Computed values

- zinc-blende GaAs in F-43m, temperature: 300: DFT (PBEsol) c-axis lattice thermal conductivity at 300 K (BTE, PBEsol) 38.06 W m⁻¹ K⁻¹; vs measured: thermal conductivity = 0.46 W/(cm K) (300 K)
- Sr2Nd4Y2Bi4O6Te in I4/mmm: DFT (r2SCAN) G 28 GPa, modulus of elasticity 72 GPa
- Cd4N2Se (100) surface in I-4: DFT (r2SCAN) surface energy 0.48 J/m^2
- Ba3GaBi3PF2 in Pma2: r2SCAN, from the optical spectrum intraband plasma frequency 3.66 eV
- VOF4 in P21/m: DFT (r2SCAN) formation energy per atom -2.57 eV atom⁻¹
- MoOsB4 (molybdenum osmium boride) in Pmma, (102) facet: DFT (r2SCAN) work function Φ 4.92 eV
- K2SeS4 in P41212: DFT (r2SCAN) magnetic moment 0.00 Bohr magnetons per atom
- Gd4Ga2O9 in P21/c: DFT (r2SCAN) bulk modulus 117 GPa
- ilmenite-type ZnMnO3, temperature: 300: Boltzmann equation in r2SCAN+U (remark: without scattering by spins) κl,avg at T = 300 K from r²SCAN+U 10.9 W m⁻¹ K⁻¹, κ_lat along the lowest-conductivity axis (T = 300 K, BTE, r²SCAN+U) 7.92 W m⁻¹ K⁻¹, r2SCAN+U Boltzmann-transport phonon thermal conductivity anisotropy factor (highest/lowest direction) at T = 300 K 1.56
- intermetallic Zr2Nb4In in P4/nmm: r2SCAN+rVV10 cell volume per atom 19.9 Å³/atom
- CaAlB3O7 in P3m1: DFT (r2SCAN) G 100 GPa, modulus of elasticity 250 GPa
- Mg2TaN3 (magnesium tantalum nitride) in Cmc21: DFT (r2SCAN) low-frequency dielectric constant 9.3